According to DFT-r2SCAN, N bound to the Ta vacancy in trigonal C1 Ta2 (space group P-3m1, #164) (N coordinated by 5 Ta and 1 C, host C displaced from the lattice sites) has a lowest of the three local vibrational mode energies of N (host atoms fixed) of 67 meV, a N vibrational energy ħω (middle of three modes, frozen host lattice) of 72 meV and a ħω_max of the three N modes (fixed host) of 72 meV.